DFT results

Mg3ZnO4 in R-3m, (11-20) surface, 6.0 Å film by HSE06 → E_vac − E_CBM 2.87 eV
zinc indium selenide in #82, neutral In-on-Zn antisite, biaxially strained by -1% in the (001) plane, supercell of 35 atoms, pure-element chemical potentials by r2SCAN (remark: doubtful: it includes the strain energy of another functional's geometry) → defect formation energy 1.44 eV
Ge15P in #166, two solute atoms near each other by r2SCAN (remark: doubtful: it includes the strain energy of another functional's geometry) → energy of the pair relative to the two isolated defects -0.275 eV
K in Im-3m, (001) surface, 7.8 Å film by AM05 → WF 2.04 eV [experiment: K (Im-3m): work function = 2.25 eV (mean of literature values)]
magnesium indium selenide in #166, isolated sheet, 1 ML by PBEsol+D3 → hole effective mass (harmonic mean over directions) 1.086 m_0
SnS in Pnma by SevenNet-0 (machine-learned potential) → E_form -0.45 eV per atom [experiment: formation enthalpy = -100 kJ/mol (298 K)]
ordered PdGe0.5Si0.5 in #4 by RPBE → near-Fermi-level density of states (DOS, window half-width ≈ 0.2 eV) 0.303 states/eV per atom
VTiO4 in #65, (010) surface, 9.9 Å slab by PBEsol → net spin moment 0.17 μ_B/atom